Calculated properties

monoclinic Ga₂O₃, F_{O}–V_{Ga} center, charge -1, spin 1/2, on the Ga site with 4 O at a mean 1.84 Å and the O site with 3 Ga at a mean 1.91 Å, about Cs symmetry, nucleus: Ga with 6 O at 1.91 to 2.09 Å, 1.97 Å from the atom with the most spin, mean of 2 alike; r²SCAN on HSE06 geometries; quadrupole coupling eQVzz/h of ⁶⁹Ga 11.1 MHz; net spin on the atom (in its Voronoi cell) -0.007 electrons
GaN, Fe_{Ga}–V_{N} center, charge +1, spin 5/2, about Cs symmetry, nucleus: Ga with 4 N at 1.94 to 1.95 Å, 3.2 Å from the atom with the most spin; r²SCAN on HSE06 geometries; quadrupole coupling eQVzz/h of ⁶⁹Ga 3.96 MHz; net spin on the atom (in its Voronoi cell) 0.015 electrons